Computed values

compound; symmetry; case; theory; remark; result
Ga4P3As; Pmm2; -; sX-LDA; -; calculated minimum direct energy gap 1.765 eV
Ca1 O3 Sr2; P-3m1; -1% biaxial strain in the (0001) plane; r2SCAN; -; "total energy per atom referenced to zero strain 2.268 meV atom⁻¹; mean in-plane stress (negative in compression) -2.068 GPa"
Cd5 Se8 Sn3; R-3m; -1.5% biaxial strain in the (0001) plane; r2SCAN; -; "unit-cell parameter a 8.113 Å; lattice constant c 20.38 Å; ρ_calc 6.647 g/cm³; average nearest-neighbour interatomic distance 2.862 Å; smallest first-neighbour distance of selenium 2.829 Å; first-shell Se bond distance (max.) 2.958 Å"
Te2 V1; R3m; on the lattice of TaTe2; mBEEF; -; magnetic moment per atom 0.33 Bohr magnetons per atom
Ge1 Pt2 Si1 Zr2; R3m; -; PBEsol; without LO-TO splitting; maximum zone-center phonon frequency (no LO-TO splitting) 287 1/cm
Li1 Pb1 Ru1 Ta1; F-43m; -; PBEsol; without LO-TO splitting; maximum zone-center phonon frequency (no LO-TO splitting) 396 1/cm
Rh3 Zn1; P6_3/mmc; on the lattice of Cu3Zn; PBEsol; -; density of electronic states g(E) within roughly 0.2 eV on either side of the Fermi level 1.086 states/eV per atom
Cd2ZnS3; P3m1; -; Stillinger-Weber (force field); -; cell volume per atom 23.0 Å³/atom